We ran ωB97M-V/SMD//B3LYP-D4 on the aqueous reaction HF + Sc(OH)2(OScF2(H2O))(H2O) → ScF3(H2O) + Sc(OH)3(H2O) (undissociated molecules at 1 mol/L in pure water, no explicit solvent) (remark: checked against only a few measurements; the continuum hydrates HF too weakly) and found that its reaction free energy at 25 °C is -29.7 kJ/mol and its electronic energy of reaction is -11.1 kJ/mol. We ran r2SCAN-D4/SMD//B3LYP-D4 on the aq. reaction producing SiF2(OSiH3)2 + SiH3(OH) from HF + SiF(OSiH3)3 (undissociated solutes at 1 mol L⁻¹ in pure water, no explicit solvent molecules) (remark: checked against only a few measurements; the continuum hydrates HF too weakly) and found that its reaction free energy at 25 °C is -26.6 kJ/mol. We ran ωB97M-V/C-PCM//B3LYP-D4 on the aqueous reaction HOOCCOOH + In(OH)2(OIn(OH)2(H2O))(H2O) → In(OH)2(OC(O)(C(O)(OH)))(H2O) + In(OH)3(H2O) (undissociated solutes at 1 mol L⁻¹ in pure water, no explicit solvent molecules) (remark: checked against only a few measurements) and found that its reaction free energy at 25 °C is 0.1 kJ/mol. When the aq. reaction producing CH3COOH + GeH2(SiH3)(OSiH3) from CH3C(O)OOH + GeH2(SiH3)2 (undissociated solutes at 1 mol L⁻¹ in pure water, no explicit solvent molecules) is calculated with ωB97M-V/C-PCM//B3LYP-D4 (remark: checked against only a few measurements), the reaction free energy at 25 °C is -417.9 kJ/mol. When the aq. reaction producing GeH4 + GeH3(OH) from H2O + GeH3(GeH3) (undissociated solutes at 1 mol L⁻¹ in pure water, no explicit solvent molecules) is calculated with r2SCAN-D4/SMD//B3LYP-D4 (remark: checked against only a few measurements), the reaction free energy at 25 °C is 6.5 kJ/mol. We ran r2SCAN-D4/SMD//B3LYP-D4 on the aq. reaction producing SiF2(OH)(OOH) + SiH3(OH) from H2O2 + SiF2(OH)(OSiH3) (undissociated solutes at 1 mol L⁻¹ in pure water, no explicit solvent molecules) (remark: checked against only a few measurements) and found that its reaction free energy at 25 °C is 32.7 kJ/mol. When the reaction SiF3(N(SiH3)2) + H2O2 → SiF3(OOH) + SiH3(NHSiH3) in aqueous solution (undissociated solutes at 1 mol L⁻¹ in pure water, no explicit solvent molecules) is calculated with PBE0-D3(BJ)/SMD//B3LYP-D4 (remark: checked against only a few measurements), the reaction free energy at 25 °C is 6.2 kJ/mol. We ran r2SCAN-D4/SMD//B3LYP-D4 on the aq. reaction producing GeH4 + Ge(OH)2(GeH3)2 from H2O + Ge(OH)(GeH3)3 (undissociated solutes at 1 mol L⁻¹ in pure water, no explicit solvent molecules) (remark: checked against only a few measurements) and found that its reaction free energy at 25 °C is -11.3 kJ/mol. We ran ωB97M-V/SMD//B3LYP-D4 on the aq. reaction producing GeHF(OH)(SiH3) + SiH4 from HF + GeH(OH)(SiH3)2 (undissociated solutes at 1 mol L⁻¹ in pure water, no explicit solvent molecules) (remark: checked against only a few measurements; the continuum hydrates HF too weakly) and found that its reaction free energy at 25 °C is -66.9 kJ/mol and its electronic energy of reaction is -56.7 kJ/mol. We ran DLPNO-CCSD(T)/CBS//B3LYP-D4 plus ωB97M-V/SMD solvation on the aq. reaction producing Ge(OH)4 + SnH4 from H2O + Ge(OH)3(SnH3) (undissociated solutes at 1 mol L⁻¹ in pure water, no explicit solvent molecules) (remark: checked against only a few measurements) and found that its reaction free energy at 25 °C is 7.1 kJ/mol. We ran LC-ωPBE-D3(BJ)/SMD//B3LYP-D4 on the aq. reaction producing H2O + Si(OH)2(SiH3)2 from H2O2 + SiH(OH)(SiH3)2 (undissociated solutes at 1 mol L⁻¹ in pure water, no explicit solvent molecules) (remark: checked against only a few measurements) and found that its reaction free energy at 25 °C is -431.2 kJ/mol. When the aq. reaction producing SiF(OH)(NH2)(SiH3) + H2 from HF + SiH(OH)(NH2)(SiH3) (undissociated solutes at 1 mol L⁻¹ in pure water, no explicit solvent molecules) is calculated with r2SCAN-D4/SMD//B3LYP-D4 (remark: checked against only a few measurements; the continuum hydrates HF too weakly), the reaction free energy at 25 °C is -132.7 kJ/mol.